DFT results

- TiPtS₂Se₂ in P2/m: r2SCAN+D3(BJ)+SOC (remark: doubtful: it includes the strain energy of another functional's geometry) formation energy from the elements -0.9 eV atom⁻¹
- oP10-CrB₄: GGA-PBEsol formation energy from the elements -0.3 eV atom⁻¹
- HgRuP₂ in R3m: rSCAN (remark: doubtful: it includes the strain energy of another functional's geometry) formation energy from the elements 0.1 eV atom⁻¹
- YRu₃AlSi in P6₃/mmc: GGA-PBE formation energy from the elements -0.5 eV atom⁻¹
- SnGeS4 in P-3m1: rev-vdW-DF2 formation energy from the elements -0.4 eV atom⁻¹
- ordered Ga₀.₇₅Al₀.₂₅P₀.₂₅Sb₀.₇₅ in Cm: GGA-PBEsol (remark: doubtful: it includes the strain energy of another functional's geometry) formation energy from the elements -0.2 eV atom⁻¹
- AlPSe3 in R-3: rev-vdW-DF2 formation energy from the elements -0.3 eV atom⁻¹
- ordered NaTa₀.₅Nb₀.₅O₃ in Pm: MACE-MPA-0+D3(BJ) (machine-learned potential) (remark: doubtful) formation energy from the elements -2.7 eV atom⁻¹
- CoNiGe₄ in R3̄m: r²SCAN formation energy from the elements -0.1 eV atom⁻¹
- Sc₂AlP₃ in P6̄m2: GGA-PBE (remark: doubtful: it includes the strain energy of another functional's geometry) formation energy from the elements -1.0 eV atom⁻¹
- Li₁₆Ta₂N₈O in R3̄: SevenNet-0 (machine-learned potential) formation energy from the elements -0.9 eV atom⁻¹
- KVH₃ in Pm3̄m: GGA-PBE formation energy from the elements -0.1 eV atom⁻¹
- YCl₃, atomically thin sheet: GGA-PBEsol formation energy from the elements -2.3 eV atom⁻¹
- BiSbS₃, atomically thin sheet: PET-OMat-S (machine-learned potential) formation energy from the elements -0.3 eV atom⁻¹
- Hg₆S₄SeTe in P3m1: MACE-MPA-0 (machine-learned potential) formation energy from the elements -0.1 eV atom⁻¹
- Au₂Cu₂BiSb in I4mm: GGA-PBE (remark: doubtful: it includes the strain energy of another functional's geometry) formation energy from the elements 0.0 eV atom⁻¹
- InSbSe₃ in R3m: PET-OMAD-S (machine-learned potential) formation energy from the elements 0.0 eV atom⁻¹
- Co₃NiSi₂ in Amm2: GGA-PBE (remark: doubtful: it includes the strain energy of another functional's geometry) formation energy from the elements -0.3 eV atom⁻¹
- GeTiO4 in F-43m: GGA-PBE formation energy from the elements -2.3 eV atom⁻¹
- LiNa₅S₆ in Amm2: PET-MAD-S 1.6 (machine-learned potential) formation energy from the elements -1.0 eV atom⁻¹
- InGaSe2 in R3m: MACE-MPA-0+D3(BJ) (machine-learned potential) formation energy from the elements -0.5 eV atom⁻¹
- SOD-MgO: MACE-MPA-0 (machine-learned potential) formation energy from the elements -2.7 eV atom⁻¹; vs measured: MgO (Fm-3m): formation enthalpy = -601.7 kJ/mol (298 K, coarse-crystalline)
- cubic GeTe: SCAN formation energy from the elements 0.0 eV atom⁻¹; vs measured: GeTe (R3m): formation enthalpy = -32.64 kJ/mol (298 K)
- PtRhNiAl₃ in P3m1: SevenNet-0 (machine-learned potential) formation energy from the elements -0.9 eV atom⁻¹